{"compound": "amorphous hydrogenated silicon carbonitride (a-SiCN:H) containing 39 at.% hydrogen (Si36N22C28H54 model)", "system": "one HCl molecule, at rest in the deepest energy well of a single cell, centered 2.27 Å from the closest atom of the undisturbed matrix, with a closest contact of 2.06 Å between H and C", "method": "r2SCAN+rVV10", "remark": "the glass is a bond-switching model; for the intact gas, which may also react with the glass", "q_Bader(molecule) [e]": -0.07, "molecular bond distance d_mol [Å]": 1.326, "largest atomic displacement u_max (glass atoms only) [Å]": 0.65, "host strain energy [eV]": 0.13}
{"compound": "unsupported 8-cation-layer (101) slab cleaved from ferroelectric o-Hf0.5Zr0.5O2 (Pca21)", "system": "polar axis c, Hf and Zr in alternate planes, with 1 × (O replaced by N on the positive face and H⁺ added on the negative face) per 37 Å² cell", "method": "r2SCAN+rVV10", "remark": "not checked against measurements", "surface energy per unit area (mean of both faces, relative to the crystal and free NH3 and H2O at 0 K) [J/m2]": 2.30, "ΔE vs. bulk m-phase (P21/c) and free NH3 and H2O at 0 K [meV per cation]": 700.0, "E_rel of the parent crystal (reference: bulk monoclinic P21/c) [meV per cation]": 38.7, "reaction energy per pair of surface charges added to the bare film, consuming NH3 and releasing H2O (negative = favorable) [eV]": 0.442}
{"compound": "clean (0001) facet of Ru", "system": "reaction Hf(NO3)4 → HfN4O12* (with its ring open) at a full inhibitor layer of (dimethylamino)trimethylsilane (bound by SiMe3(NMe2) → SiC5H14N* + ½ H2; 1.9 per nm²), less one molecule per cell,, 1.57 nm² supercell, gas pressure 10 Pa", "method": "transition-state theory on rev-vdW-DF2//r2SCAN+rVV10", "remark": "not checked against measurements; an upper limit; with estimated vibrations", "decadic logarithm of the reaction probability per incident molecule at 250 °C": 0.0}
{"compound": "an O vacancy holding one H in amorphous InGaZnO4 of low density (5.53 g/cm³)", "system": "charge 0, with H bonded to Zn at 1.82 Å, In at 1.85 Å, and 2.33 Å from the nearest O", "method": "r²SCAN", "remark": "a learned potential made the glass", "Bader charge of H [e]": -0.41}